Computed values

formula, symmetry, method, bulk modulus B0 [GPa]
ZrSnGeSiO8, "P1, triclinic", MACE-MPA-0 (machine-learned potential), 13
Nb4W2Mo3, "P-3m1, trigonal", MACE-MPA-0 (machine-learned potential), 272